Calculated properties

| crystal | symmetry | case | method | result |
|---|---|---|---|---|
| Nb3TeI7 | P3m1, No. 156 | H in an interstitial position | the study of a defect (r2SCAN+rVV10, against HSE06's band edges) | energy of formation of the defect with the Fermi energy at the gap centre, in the growth limit that favours it 1.32 eV; defect formation energy of interstitial hydrogen in the +1 charge state for E_F at the top of the valence band 0.46 eV |
| Hf2N2Te | P2_1/m, No. 11 | H in an interstitial position | the study of a defect (r2SCAN+rVV10, against HSE06's band edges) | energy of formation of the defect with the Fermi energy at the gap centre, in the growth limit that favours it 1.63 eV |
| BaSrSn2Se3S | P2_1, No. 4 | Sb-on-Se substitution | the study of a defect (r2SCAN, against HSE06's band edges, with one trapped carrier's self-interaction removed) | energy of formation of the defect with the Fermi energy at the gap centre, in the growth limit that favours it 0.93 eV |
| Na3Li3Sb2 | P-3m1 | interstitial H | the study of a defect (r2SCAN+rVV10, against HSE06's band edges) | energy of formation of the defect with the Fermi energy at the gap centre, in the growth limit that favours it 0.91 eV |
| MgInSnAs3 | Imm2, No. 44 | Ge-on-In substitution | the study of a defect (r2SCAN+rVV10, against HSE06's band edges) | energy of formation of the defect with the Fermi energy at the gap centre, in the growth limit that favours it -0.07 eV |
| Ag3TiTaS6 | P3, No. 143 | Cl-on-S substitution | the study of a defect (r2SCAN+rVV10, against HSE06's band edges, with one trapped carrier's self-interaction removed) | energy of formation of the defect with the Fermi energy at the gap centre, in the growth limit that favours it 0.14 eV |
| orthorhombic ZnSiN2 | Pna21 | interstitial Zn | the study of a defect (r2SCAN, against HSE06's band edges) | energy of formation of the defect with the Fermi energy at the gap centre, in the growth limit that favours it 5.10 eV; interstitial formation energy at mid-gap (elemental reference) 5.10 eV |
| ZnBeO2 | P4_12_12, No. 92 | Au in an interstitial position | the study of a defect (r2SCAN, against HSE06's band edges) | energy of formation of the defect with the Fermi energy at the gap centre, in the growth limit that favours it 4.83 eV; mid-gap formation enthalpy ΔH_f of the Au interstitial (Δμ_Au = 0 relative to the element) 4.83 eV |
| Hf3Zr3Mo4N6S8Br4F2 | P3, No. 143 | P-on-S substitution | the study of a defect (r2SCAN+rVV10, against HSE06's band edges) | energy of formation of the defect with the Fermi energy at the gap centre, in the growth limit that favours it 2.45 eV |
| ZnBe3Te4 | I-42m | interstitial H | the study of a defect (r2SCAN+rVV10, against HSE06's band edges) | energy of formation of the defect with the Fermi energy at the gap centre, in the growth limit that favours it 1.66 eV |
| K2PbO2 | P-1, No. 2 | N-on-O substitution | the study of a defect (r2SCAN, against HSE06's band edges) | energy of formation of the defect with the Fermi energy at the gap centre, in the growth limit that favours it 2.85 eV |
| BeGaAlSbAsTe | P3m1 | interstitial H | the study of a defect (r2SCAN+rVV10, against HSE06's band edges) | energy of formation of the defect with the Fermi energy at the gap centre, in the growth limit that favours it 1.01 eV |
| Mg2ScSbN4 | C2/c, No. 15 | Zn-on-Sc substitution | the study of a defect (r2SCAN+rVV10, against HSE06's band edges) | energy of formation of the defect with the Fermi energy at the gap centre, in the growth limit that favours it 0.51 eV |
| Hf3SnO8 | Cmmm, No. 65 | vacant O site | the study of a defect (r2SCAN, against HSE06's band edges) | energy of formation of the defect with the Fermi energy at the gap centre, in the growth limit that favours it 1.66 eV |
| LiCuMg2Te2I2 | P-42_1m, No. 113 | Na-on-Mg substitution | the study of a defect (r2SCAN, against HSE06's band edges, with one trapped carrier's self-interaction removed) | energy of formation of the defect with the Fermi energy at the gap centre, in the growth limit that favours it 0.30 eV |
| Al2GeO5 | P-1, No. 2 | F in an interstitial position | the study of a defect (r2SCAN, against HSE06's band edges) | energy of formation of the defect with the Fermi energy at the gap centre, in the growth limit that favours it 4.75 eV; mid-gap formation enthalpy ΔH_f of the F interstitial (Δμ_F = 0 relative to the element) 1.52 eV |
| Cs2HfS4 | Pbca, No. 61 | P-on-S substitution | the study of a defect (r2SCAN+rVV10, against HSE06's band edges) | energy of formation of the defect with the Fermi energy at the gap centre, in the growth limit that favours it 2.87 eV |
| CdZn2Be2S5 | C2, No. 5 | P-on-S substitution | the study of a defect (r2SCAN+rVV10, against HSE06's band edges, with one trapped carrier's self-interaction removed) | energy of formation of the defect with the Fermi energy at the gap centre, in the growth limit that favours it 0.74 eV |
| BiScO3 | Pnma, No. 62 | Na in an interstitial position | the study of a defect (r2SCAN, against HSE06's band edges) | energy of formation of the defect with the Fermi energy at the gap centre, in the growth limit that favours it 1.83 eV; mid-gap formation enthalpy ΔH_f of the Na interstitial (Δμ_Na = 0 relative to the element) 0.08 eV |
| Mg2HgTe3 | Cmc2_1, No. 36 | Sb-on-Te substitution | the study of a defect (r2SCAN+rVV10, against HSE06's band edges, with one trapped carrier's self-interaction removed) | energy of formation of the defect with the Fermi energy at the gap centre, in the growth limit that favours it 1.06 eV |
| half-Heusler TiPtSn | - | H in an interstitial position | the study of a defect (r2SCAN+rVV10, against HSE06's band edges) | energy of formation of the defect with the Fermi energy at the gap centre, in the growth limit that favours it 1.62 eV |
| La3Bi5O8I4Cl4 | Pmm2 | Pb on Bi's site | the study of a defect (r2SCAN+rVV10, against HSE06's band edges, with one trapped carrier's self-interaction removed) | energy of formation of the defect with the Fermi energy at the gap centre, in the growth limit that favours it 0.48 eV |
| YSiTe3 | R-3, No. 148 | vacant Te site | the study of a defect (r2SCAN+rVV10, against HSE06's band edges) | energy of formation of the defect with the Fermi energy at the gap centre, in the growth limit that favours it 2.38 eV |
| CuGe2P3 | Cc, No. 9 | H in an interstitial position | the study of a defect (r2SCAN, against HSE06's band edges) | energy of formation of the defect with the Fermi energy at the gap centre, in the growth limit that favours it 1.61 eV |